First-principles data

AgLuS2 in No. 166 was studied in vdW-DF, where its shear modulus (Hill average) equals 13.63 GPa, its Young's modulus (Hill average) equals 38.05 GPa, its elastic constant C11 equals 117.0 GPa, its elastic constant C12 equals 42.75 GPa and its elastic constant C13 equals 42.68 GPa.
Within PBE, YIn2GaO6 in No. 146 (fixed BiIn2GaO6 cell) is found to have a shear modulus (Hill average) of 53.03 GPa, a Young's modulus (Hill average) of 139.5 GPa, an elastic constant C11 of 231.2 GPa, an elastic constant C12 of 115.4 GPa and an elastic constant C13 of 71.61 GPa.
ZnNiTi2O6 in No. 146 was studied in PET-OMat-S (machine-learned potential), where its shear modulus (Hill average) equals 67.42 GPa, its Young's modulus (Hill average) equals 178.9 GPa, its elastic constant C11 equals 310.2 GPa, its elastic constant C12 equals 153.2 GPa, its elastic constant C13 equals 103.7 GPa and its elastic constant C33 equals 238.5 GPa.
Within Stillinger-Weber (force field), HgZnSe2 in No. 156 (38% unlike-species pairs, P3m1 ordering) is found to have a shear modulus (Hill average) of 22.73 GPa, a Young's modulus (Hill average) of 60.44 GPa, an elastic constant C11 of 100.2 GPa, an elastic constant C12 of 47.19 GPa, an elastic constant C13 of 38.67 GPa and an elastic constant C33 of 85.69 GPa.
Within MACE-MPA-0 (machine-learned potential), TiHf2C2N in No. 107 is found to have a shear modulus (Hill average) of 192.9 GPa, a Young's modulus (Hill average) of 469.0 GPa, an elastic constant C11 of 526.6 GPa, an elastic constant C12 of 163.5 GPa, an elastic constant C13 of 127.6 GPa and an elastic constant C33 of 584.5 GPa.
aluminum monophosphide in No. 205 was studied in MACE-MPA-0 (machine-learned potential), where its shear modulus (Hill average) equals 40.90 GPa, its Young's modulus (Hill average) equals 105.4 GPa, its elastic constant C11 equals 137.5 GPa, its elastic constant C12 equals 55.95 GPa and its elastic constant C44 equals 41.00 GPa.
SrHfC4 in No. 12 was studied in PET-OMat-S (machine-learned potential), where its shear modulus (Hill average) equals 42.81 GPa and its Young's modulus (Hill average) equals 113.0 GPa.
Within GFN1-xTB (tight binding), Ga3AlAs3Sb in No. 25 is found to have a shear modulus (Hill average) of 18.49 GPa and a Young's modulus (Hill average) of 50.26 GPa.
Within r2SCAN+rVV10, SiGe7 in No. 215 is found to have a shear modulus (Hill average) of 57.43 GPa, a Young's modulus (Hill average) of 138.8 GPa, an elastic constant C11 of 136.2 GPa, an elastic constant C12 of 50.85 GPa and an elastic constant C44 of 70.07 GPa.
Within PBEsol, NaLiTa2O6 in No. 225 is found to have a shear modulus (Hill average) of 112.5 GPa, a Young's modulus (Hill average) of 286.1 GPa, an elastic constant C11 of 478.6 GPa, an elastic constant C12 of 73.71 GPa and an elastic constant C44 of 74.28 GPa.
zinc tin trioxide in No. 155 was studied in rigid-ion Morse (force field), where its shear modulus (Hill average) equals 75.56 GPa, its Young's modulus (Hill average) equals 195.8 GPa, its elastic constant C11 equals 268.6 GPa, its elastic constant C12 equals 112.8 GPa, its elastic constant C13 equals 97.59 GPa and its elastic constant C33 equals 285.7 GPa.
Within PBEsol, Sr2ZrTiO6 in P4/mmm is found to have a shear modulus (Hill average) of 104.0 GPa, a Young's modulus (Hill average) of 260.1 GPa, an elastic constant C11 of 310.1 GPa, an elastic constant C12 of 127.4 GPa and an elastic constant C13 of 87.69 GPa.
Within MACE-MPA-0 (machine-learned potential), ZrSi4CGe4 in No. 44 is found to have a shear modulus (Hill average) of 22.64 GPa, a Young's modulus (Hill average) of 61.78 GPa, a Poisson's ratio (Hill average) of 0.364, a longitudinal speed of sound in a polycrystal of 5.039 km/s, a transverse speed of sound in a polycrystal of 2.330 km/s and an elastic Debye temperature of 287.2 K.
Within SevenNet-0 (machine-learned potential), NbMoN2 in No. 187 is found to have a shear modulus (Hill average) of 70.48 GPa, a Young's modulus (Hill average) of 196.4 GPa, an elastic constant C11 of 374.7 GPa, an elastic constant C12 of 257.4 GPa, an elastic constant C13 of 235.3 GPa and an elastic constant C33 of 592.9 GPa.
K2TaSbO6 in No. 225 was studied in r²SCAN, where its shear modulus (Hill average) equals 131.9 GPa, its Young's modulus (Hill average) equals 322.2 GPa, its elastic constant C11 equals 419.6 GPa, its elastic constant C12 equals 78.85 GPa and its elastic constant C44 equals 111.1 GPa.
rhombohedral cesium tribromogermanate in No. 160 was studied in PBEsol+D3 (remark: doubtful: this method may have relaxed the cell to another structure than the given one), where its shear modulus (Hill average) equals 18.09 GPa, its Young's modulus (Hill average) equals 45.62 GPa, its elastic constant C11 equals 54.52 GPa, its elastic constant C12 equals 17.93 GPa and its elastic constant C13 equals 22.94 GPa.
Ga5AlAs6 in No. 156 was studied in r²SCAN, where its shear modulus (Hill average) equals 47.41 GPa, its Young's modulus (Hill average) equals 117.1 GPa, its elastic constant C11 equals 144.6 GPa, its elastic constant C12 equals 42.98 GPa and its elastic constant C13 equals 32.99 GPa.
Within PET-OMat-S (machine-learned potential), GeSi3C3Sn in No. 6 is found to have a shear modulus (Hill average) of 91.13 GPa, a Young's modulus (Hill average) of 222.2 GPa, a Poisson's ratio (Hill average) of 0.219, a Vickers hardness (empirical estimate) of 13.76 GPa, a longitudinal speed of sound in a polycrystal of 7.463 km/s and a transverse speed of sound in a polycrystal of 4.477 km/s.
Within LDA, GaAlSb2 in No. 115 is found to have a shear modulus (Hill average) of 31.39 GPa, a Young's modulus (Hill average) of 79.36 GPa, an elastic constant C11 of 104.0 GPa, an elastic constant C12 of 23.09 GPa and an elastic constant C13 of 41.54 GPa.
L12 PtNi3 in No. 221 was studied in PET-OMat-S (machine-learned potential), where its shear modulus (Hill average) equals 89.00 GPa, its Young's modulus (Hill average) equals 233.5 GPa, its elastic constant C11 equals 284.3 GPa, its elastic constant C12 equals 168.1 GPa, its elastic constant C44 equals 118.5 GPa and its Poisson's ratio (Hill average) equals 0.312.
NdGdV2O6 in No. 123 was studied in MACE-MPA-0 (machine-learned potential), where its shear modulus (Hill average) equals 45.09 GPa, its Young's modulus (Hill average) equals 125.2 GPa, its elastic constant C11 equals 281.6 GPa, its elastic constant C12 equals 141.3 GPa, its elastic constant C13 equals 137.9 GPa and its elastic constant C33 equals 284.2 GPa.
Within LDA+SOC, half-Heusler NbRuSb is found to have a shear modulus (Hill average) of 72.34 GPa, a Young's modulus (Hill average) of 193.0 GPa, an elastic constant C11 of 291.6 GPa, an elastic constant C12 of 145.3 GPa, an elastic constant C44 of 71.78 GPa and a Poisson's ratio (Hill average) of 0.334.
Within PET-OMat-S (machine-learned potential), half-Heusler VFeSb (fixed NbFeSb cell) is found to have a shear modulus (Hill average) of 42.94 GPa, a Young's modulus (Hill average) of 112.6 GPa, an elastic constant C11 of 203.6 GPa, an elastic constant C12 of 47.62 GPa, an elastic constant C44 of 28.15 GPa and a Poisson's ratio (Hill average) of 0.311.
Within MACE-MPA-0 (machine-learned potential), GaAlNSb in No. 160 (remark: doubtful: it relaxed to a cell whose proportions differ from the given one's by over 8%) is found to have a shear modulus (Hill average) of 16.93 GPa, a Young's modulus (Hill average) of 46.58 GPa, an elastic constant C11 of 75.94 GPa, an elastic constant C12 of 37.51 GPa, an elastic constant C13 of 60.38 GPa and an elastic constant C33 of 148.7 GPa.